At the r2SCAN meta-GGA level, LuRhO3 perovskite shows a m_e* along c of 2.1 m0, an electron effective mass along a of 2.3 m0 and a b-axis electron effective mass of 23 m0. According to r²SCAN+U, BaBi2CoO2(PO4)2 in P2_1/c has a b-axis electron effective mass of 0.71 m0, a m_e* along c of 2.5 m0 and an effective mass of electrons normal to the (100) plane of 49 m0. According to r2SCAN meta-GGA, AcPuO5 in Immm has an electron effective mass along a of 1.4 m0, a b-axis electron effective mass of 3.4 m0 and a m_e* along c of 19 m0. At the r²SCAN+U+rVV10 level, RbNiRhBr6 in P312 shows an ab-plane effective electron mass of 6.9 m0 and a m_e* along c of 6.1 m0. At the r²SCAN+U level, Mn2ZrF8 in I-4 shows an ab-plane effective electron mass of 26 m0. According to r2SCAN meta-GGA, BiCuGe2S6 in C2/c has an effective electron mass at 19° to the a* axis of 0.39 m0, a m_e* at 19° from c of 0.56 m0 and a b-axis electron effective mass of 0.62 m0. According to r²SCAN+U, Zn2Cr2O7 in Cm has an electron mass 8° off the [10−1] direction of 2.8 m0, an electron mass 7° off the [101] direction of 6.1 m0 and a b-axis electron effective mass of 15 m0. According to r2SCAN meta-GGA, BaAu(SeO3)2 in C2/c has a b-axis electron effective mass of 1.6 m0 and an electron mass 30° off the [10−1] direction of 33 m0. At the r²SCAN+rVV10 level, Cs2NbSe2S in C2/m shows an electron mass 15° off the [101] direction of 1.0 m0, a b-axis electron effective mass of 2.4 m0 and an electron mass 7° off the [10−1] direction of 3.0 m0. At the r²SCAN+rVV10 level, K2AuCl4 in P4/mmm shows an ab-plane effective electron mass of 4.9 m0. At the r²SCAN+rVV10 level, Tl5AsS4Cl2 in Amm2 shows an electron effective mass along a of 0.23 m0, a b-axis electron effective mass of 0.41 m0 and a m_e* along c of 1.7 m0. According to r²SCAN+U+rVV10, RbNiI3 in P63/mmc has an ab-plane effective electron mass of 3.0 m0 and a m_e* along c of 14 m0. At the r²SCAN+rVV10 level, GdHBrCl in P-6m2 shows an ab-plane effective electron mass of 47 m0. According to r2SCAN meta-GGA, Li8OBr3Cl3 in R-3m has an ab-plane effective electron mass of 0.52 m0 and a m_e* along c of 0.60 m0. At the r2SCAN meta-GGA level, DyHoTm2N4 in P2/m shows an electron mass 2° off the [10−1] direction of 0.20 m0 and a conduction-band effective mass normal to that direction of 0.19 m0. According to r2SCAN meta-GGA, Ba3MgGeN4 in Pnna has a b-axis electron effective mass of 0.33 m0, a m_e* along c of 0.45 m0 and an electron effective mass along a of 0.82 m0. At the r²SCAN+rVV10 level, Ca3CdBr6Cl2 in C2/m shows a b-axis electron effective mass of 0.41 m0, an effective mass of electrons normal to the (100) plane of 0.45 m0 and a m_e* along c of 0.99 m0. According to r²SCAN+rVV10, KI2 in C2/m has an electron mass 10° off the [10−1] direction of 0.27 m0 and a b-axis electron effective mass of 5.2 m0. According to r2SCAN meta-GGA, SrAlNbO5 in C2/c has a m_e* at 4° from c of 0.64 m0, an effective electron mass at 4° to the a* axis of 9.8 m0 and a b-axis electron effective mass of 11 m0. At the r2SCAN meta-GGA level, KCuThS3 in Cmcm shows an electron effective mass along a of 0.78 m0, a b-axis electron effective mass of 1.2 m0 and a m_e* along c of 1.9 m0. According to r2SCAN meta-GGA, Ag2CoV2S6 in C2/m has a m_e* at 4° from c of 3.9 m0, a b-axis electron effective mass of 9.7 m0 and an effective electron mass at 4° to the a* axis of 21 m0. According to r²SCAN+rVV10, RhTeI in C2/m has a b-axis electron effective mass of 0.32 m0, an electron m* at 5° relative to the a–b plane normal of 0.34 m0 and an electron effective mass at 5° from the a axis of 0.62 m0. According to r²SCAN+rVV10, K2BeSe2 in Ibam has an electron effective mass along a of 0.28 m0, a b-axis electron effective mass of 0.29 m0 and a m_e* along c of 0.31 m0. At the r²SCAN+rVV10 level, (H3O)2SnCl6·8H2O in P21/c shows a m_e* at 5° from c of 4.1 m0, an effective electron mass at 5° to the a* axis of 5.1 m0 and a b-axis electron effective mass of 11 m0.